Simulation summary

Sr2LaNbO6 (I4/m)
functional: AM05
energy relative to the R-3 structure: 29.02 meV/atom

lithium niobate-type GeO3Zn
functional: DFT (PBEsol)
energy relative to the R-3 structure: 61.96 meV/atom

CdO3Sn (R-3c, no. 167)
functional: hybrid DFT (HSE06)
remark: doubtful: it includes the strain energy of another functional's geometry
energy relative to the R-3 structure: 34.41 meV/atom